Computed values

crystal  symmetry  system  method  remark  result
Cu-Al compound CuAl<sub>2</sub>  I4/mcm  C16, tension ∥ [100], all other σ<sub>ij</sub> = 0  DFT (r2SCAN)  -  relative change in volume ΔV/V<sub>0</sub> under 9.4% tensile strain 4.0 %; relative change in volume ΔV/V<sub>0</sub> under 10% tensile strain 4.1 %; relative change in volume ΔV/V<sub>0</sub> under 11.2% tensile strain 4.4 %; relative change in volume ΔV/V<sub>0</sub> under 11.9% tensile strain 4.4 %; relative change in volume ΔV/V<sub>0</sub> under 12.5% tensile strain 4.2 %
AlN  P63mc  ordered alloy with Y on 1 of 4 Al sites, wurtzite structure, neutral Al3YN4 cell of symmetry P3m1, Y fills whole (0001) planes, in shear on (10-10) along [-12-10], other stresses relaxed  DFT (r2SCAN)  the cell distorts with no load, and only one orientation of that was followed; a plane has slipped, so the cell is no longer wurtzite  ΔV/V<sub>0</sub> at shear strain γ = 21% -0.7 %; ΔV/V<sub>0</sub> at shear strain γ = 24.5% -1.4 %
SiC  F-43m  under a constant hydrostatic pressure of 4 GPa, in tension along [100], other stresses relaxed, stress and strain counted from the hydrostatic state  DFT (r2SCAN)  -  relative change in volume ΔV/V<sub>0</sub> under 1% tensile strain 0.5 %; relative change in volume ΔV/V<sub>0</sub> under 2.5% tensile strain 1.3 %; relative change in volume ΔV/V<sub>0</sub> under 5% tensile strain 2.7 %; relative change in volume ΔV/V<sub>0</sub> under 7.5% tensile strain 4.2 %; relative change in volume ΔV/V<sub>0</sub> under 10% tensile strain 5.9 %; relative change in volume ΔV/V<sub>0</sub> under 12.5% tensile strain 7.7 %
V  Im-3m  under uniaxial tension along [100], all other stress components relaxed  DFT (r2SCAN)  -  relative change in volume ΔV/V<sub>0</sub> under 1% tensile strain 0.3 %; relative change in volume ΔV/V<sub>0</sub> under 2.5% tensile strain 0.7 %; relative change in volume ΔV/V<sub>0</sub> under 5% tensile strain 1.6 %
strontium fluoride SrF<sub>2</sub>  Fm-3m  fluorite structure, uniaxial tension along [100], all other stress components relaxed  DFT (r2SCAN)  -  relative change in volume ΔV/V<sub>0</sub> under 1% tensile strain 0.5 %; relative change in volume ΔV/V<sub>0</sub> under 2.5% tensile strain 1.1 %; relative change in volume ΔV/V<sub>0</sub> under 5% tensile strain 2.3 %; relative change in volume ΔV/V<sub>0</sub> under 7.5% tensile strain 3.5 %; relative change in volume ΔV/V<sub>0</sub> under 10% tensile strain 4.8 %; relative change in volume ΔV/V<sub>0</sub> under 12.5% tensile strain 6.2 %
GeTe  R3m  polar rhombohedral structure, in biaxial tension in (11-20), equal strains in the plane, free along its normal  DFT (r2SCAN)  -  volume strain ε<sub>V</sub> at 0.8% in-plane biaxial strain 1.3 %; volume strain ε<sub>V</sub> at 2% in-plane biaxial strain 3.2 %; volume strain ε<sub>V</sub> at 4% in-plane biaxial strain 6.4 %; volume strain ε<sub>V</sub> at 6% in-plane biaxial strain 9.5 %
Pd  Fm-3m  in tension along [100], other stresses relaxed  DFT (r2SCAN)  a lower, probably false magnetic state was set aside; past the first instability in r2SCAN  relative change in volume ΔV/V<sub>0</sub> under 22.5% tensile strain 9.0 %; relative change in volume ΔV/V<sub>0</sub> under 25% tensile strain 10.6 %; relative change in volume ΔV/V<sub>0</sub> under 27.5% tensile strain 12.1 %; relative change in volume ΔV/V<sub>0</sub> under 30% tensile strain 13.7 %; relative change in volume ΔV/V<sub>0</sub> under 32.5% tensile strain 15.4 %; relative change in volume ΔV/V<sub>0</sub> under 35% tensile strain 17.1 %
Mo  Im-3m  ordered substitutional alloy with Cu occupying 1/16 of the Mo sites, neutral Mo<sub>15</sub>Cu supercell, space group Pm-3m, uniaxial tension along [100], transverse stresses relaxed  DFT (r2SCAN)  -  relative change in volume ΔV/V<sub>0</sub> under 1% tensile strain 0.4 %; relative change in volume ΔV/V<sub>0</sub> under 2.5% tensile strain 1.1 %; relative change in volume ΔV/V<sub>0</sub> under 5% tensile strain 2.1 %; relative change in volume ΔV/V<sub>0</sub> under 7.5% tensile strain 3.1 %; relative change in volume ΔV/V<sub>0</sub> under 10% tensile strain 3.9 %; relative change in volume ΔV/V<sub>0</sub> under 11.2% tensile strain 4.1 %
W  Pm-3n  A15, tension ∥ [110], all other σ<sub>ij</sub> = 0  DFT (r2SCAN)  -  relative change in volume ΔV/V<sub>0</sub> under 15% tensile strain 5.7 %
Cu  Fm-3m  ordered substitutional alloy with Li occupying 1/16 of the Cu sites, Cu<sub>15</sub>Li (neutral, Im-3m), loaded in tension along [110] with the transverse and shear stresses relaxed  DFT (r2SCAN)  -  relative change in volume ΔV/V<sub>0</sub> under 1% tensile strain 0.3 %; relative change in volume ΔV/V<sub>0</sub> under 2.5% tensile strain 0.7 %; relative change in volume ΔV/V<sub>0</sub> under 5% tensile strain 1.3 %; relative change in volume ΔV/V<sub>0</sub> under 6.2% tensile strain 1.4 %; relative change in volume ΔV/V<sub>0</sub> under 7.5% tensile strain 1.5 %; relative change in volume ΔV/V<sub>0</sub> under 8.1% tensile strain 1.6 %
Ru  Fm-3m  in shear on (001) along [100], other stresses relaxed  DFT (r2SCAN)  past the first instability in r2SCAN  ΔV/V<sub>0</sub> at shear strain γ = 22.8% 4.1 %; ΔV/V<sub>0</sub> at shear strain γ = 23.6% 4.3 %; ΔV/V<sub>0</sub> at shear strain γ = 24.5% 4.6 %
zirconium oxide ZrO<sub>2</sub>  Pca2<sub>1</sub>  polar orthorhombic, shortest axis b and longest a, shear system (001)[010], other five stress components relaxed  DFT (r2SCAN)  -  ΔV/V<sub>0</sub> at shear strain γ = 1.4% 0.0 %; ΔV/V<sub>0</sub> at shear strain γ = 3.5% 0.1 %; ΔV/V<sub>0</sub> at shear strain γ = 5.2% 0.1 %; ΔV/V<sub>0</sub> at shear strain γ = 6.1% 0.1 %; ΔV/V<sub>0</sub> at shear strain γ = 7% 0.2 %; ΔV/V<sub>0</sub> at shear strain γ = 8.8% 0.3 %
GaAs  F-43m  ordered alloy with P on 1 of 8 As sites, neutral Ga8As7P cell of symmetry F-43m, in shear on (111) along [11-2], other stresses relaxed  DFT (r2SCAN)  -  ΔV/V<sub>0</sub> at shear strain γ = 42% -4.6 %; ΔV/V<sub>0</sub> at shear strain γ = 45.5% -5.5 %; ΔV/V<sub>0</sub> at shear strain γ = 49% -6.5 %
cadmium sulfide CdS  P6<sub>3</sub>mc  wurtzite phase, under pure shear stress on the (0001) plane in the [2-1-10] direction  DFT (r2SCAN)  -  ΔV/V<sub>0</sub> at shear strain γ = 1.4% 0.0 %; ΔV/V<sub>0</sub> at shear strain γ = 3.5% -0.1 %; ΔV/V<sub>0</sub> at shear strain γ = 7% -0.2 %; ΔV/V<sub>0</sub> at shear strain γ = 10.5% -0.5 %; ΔV/V<sub>0</sub> at shear strain γ = 14% -0.9 %; ΔV/V<sub>0</sub> at shear strain γ = 17.5% -1.5 %
tin oxide SnO<sub>2</sub>  P4<sub>2</sub>/mnm  rutile-type, (001)[010] shear, all other stress components relaxed  DFT (r2SCAN)  -  ΔV/V<sub>0</sub> at shear strain γ = 1.4% 0.0 %; ΔV/V<sub>0</sub> at shear strain γ = 3.5% 0.0 %; ΔV/V<sub>0</sub> at shear strain γ = 7% 0.0 %; ΔV/V<sub>0</sub> at shear strain γ = 10.5% 0.0 %; ΔV/V<sub>0</sub> at shear strain γ = 14% -0.2 %; ΔV/V<sub>0</sub> at shear strain γ = 17.5% -0.5 %